DFT results

Compound	Theory	Remark	Highest occupied level relative to the bulk valence band maximum [eV]	Lowest empty level relative to the bulk conduction band minimum [eV]
Σ27 (115)[1-10] symmetric tilt grain boundary in diamond-cubic C	PBEsol	from thin grains and few k-points, so it can be tenths of an eV off; a lower structure may exist	-0.37	-0.16
the Σ5 (210)[001] symmetric tilt grain boundary in diamond-cubic Si	PBEsol	from thin grains and few k-points, so it can be tenths of an eV off	-0.06	0.06
Σ3 [1-10] (55-1)/(117) ATGB in rocksalt MgO	PBEsol	from thin grains and few k-points, so it can be tenths of an eV off; the two grains' band edges are offset, which narrows the gap	0.29	-1.02